Calculated properties

We ran HSE06 on the (100) face of Ba4LaO5 [I4, tetragonal] (4.3 Å thick film) (remark: doubtful: it includes the strain energy of another functional's geometry) and found that its surface formation energy is 0.49 J/m2.
We ran PBEsol on the (110) face of Al2SiS [I-42d, tetragonal] (11.7 Å thick film) and found that its surface formation energy is 0.78 J/m2.
When the (001) face of Sr2Pb [Pnma, orthorhombic] (20.2 Å thick film) is calculated with PBEsol, the surface formation energy is 0.56 J/m2.
We ran PBEsol on the (110) face of AgAlO2 [I-42d, tetragonal] (5.2 Å thick film) and found that its surface formation energy is 1.34 J/m2.
When the (010) face of WGeAs [C2/m, monoclinic] (8.1 Å thick film) is calculated with PET-MAD-S 1.6 (machine-learned potential), the surface formation energy is 1.75 J/m2.
We ran PET-MAD-S 1.6 (machine-learned potential) on the (11-20) surface of IrPd5 [P-6m2] (6.8 Å film) and found that its surface formation energy is 1.87 J/m2.
When the (100) surface of Nb2W3Mo6 [C2/m] (14.2 Å film) is calculated with rMS-RPBEl (remark: doubtful: it includes the strain energy of another functional's geometry), the surface formation energy is 3.20 J/m2.
When the (010) face of LiSbS [P21/m, monoclinic] (19.6 Å thick film) is calculated with HSE06 (remark: doubtful: the cells may differ in a second way, such as a distortion that only some of them made, so their differences needn't come from the stated change), the surface formation energy is 0.45 J/m2.
When the (001) surface of Sr3Cu2Sn4 [C2/m] (9.1 Å film) is calculated with r2SCAN, the surface formation energy is 0.82 J/m2.
When the (10-10) surface of rhombohedral Ni3Se2 [R32] (10.3 Å film) is calculated with MS1 (remark: doubtful: it includes the strain energy of another functional's geometry), the surface formation energy is 0.90 J/m2.
When the (100) face of ScTiIr [Pnma, orthorhombic] (9.7 Å thick film) is calculated with PBEsol, the surface formation energy is 1.96 J/m2.
When the (11-20) surface of LaAu4AgGa2 [R-3m] (11.1 Å film) is calculated with PBEsol, the surface formation energy is 0.96 J/m2.
When the (010) face of In4GaP4As [Imm2, orthorhombic] (6.2 Å thick film) is calculated with PBEsol, the surface formation energy is 0.72 J/m2.
When the (001) surface of NbNi4P2 [P42/mnm] (3.5 Å film) is calculated with HSE06 (remark: doubtful: it includes the strain energy of another functional's geometry), the surface formation energy is 2.12 J/m2.
We ran PBEsol on the (100) face of ZrIrAs [Imm2, orthorhombic] (6.2 Å thick film) and found that its surface formation energy is 1.85 J/m2.
When the (10-10) face of Y2Fe3Si [P63/mmc, hexagonal] (8.8 Å thick film) is calculated with PBEsol, the surface formation energy is 1.68 J/m2.
When the (0001) face of C40 TaGe2 (4.5 Å thick film) is calculated with PBEsol, the surface formation energy is 1.82 J/m2.
We ran HSE06 on the (100) face of Cd5HgTe6 [C2, monoclinic] (13.8 Å thick film) and found that its surface formation energy is 0.24 J/m2.
We ran r2SCAN on the (001) face of Pd8InSn2 [Immm, orthorhombic] (18.2 Å thick film) and found that its surface formation energy is 1.40 J/m2.
When the (100) face of PuPt2Si2 [P4/nmm, tetragonal] (4.2 Å thick film) is calculated with MACE-MPA-0 (machine-learned potential) (remark: not the ground state), the surface formation energy is 1.21 J/m2.
We ran r2SCAN on the (100) face of Tc2P3 [C2/m, monoclinic] (15.3 Å thick film) and found that its surface formation energy is 1.31 J/m2.
When the (100) surface of B5As3Sb2 [C2] (7.8 Å film) is calculated with PBEsol, the surface formation energy is 1.60 J/m2.
We ran r2SCAN on the (001) face of Cs2MoO2S2 [C2/c, monoclinic] (8.7 Å thick film) and found that its surface formation energy is 0.14 J/m2.
When the (010) face of VO2 [P-1, triclinic] (10.0 Å thick film) is calculated with r2SCAN, the surface formation energy is 0.58 J/m2.
We ran EAM (force field) on the (11-20) face of NiCu2Al [R3m, rhombohedral] (3.9 Å thick film) and found that its surface formation energy is 1.65 J/m2.
When the (110) face of TiNi3Zn2 [P4/mmm, tetragonal] (7.7 Å thick film) is calculated with GAM (remark: doubtful: it includes the strain energy of another functional's geometry), the surface formation energy is 1.79 J/m2.
We ran PBEsol on the (11-20) face of Sn2Si7C [R3m, rhombohedral] (5.8 Å thick film) and found that its surface formation energy is 1.14 J/m2.
When the (11-20) surface of Pt7Ni2 [P-31m] (9.4 Å film) is calculated with EAM (force field), the surface formation energy is 2.52 J/m2.
We ran HSE06 on the (101) surface of Ti6CSb2 [Fm-3m] (4.8 Å film) (remark: doubtful: it includes the strain energy of another functional's geometry) and found that its surface formation energy is 1.45 J/m2.
When the (001) surface of FeTi2O5 [Cmcm] (5.0 Å film) is calculated with PET-OMat-S (machine-learned potential), the surface formation energy is 1.07 J/m2.
When the (100) face of LiAgMoO4 [I-4, tetragonal] (10.1 Å thick film) is calculated with PBEsol, the surface formation energy is 0.27 J/m2.
When the (010) face of HfZrW2C4 [C2/m, monoclinic] (7.9 Å thick film) is calculated with PBEsol, the surface formation energy is 3.21 J/m2.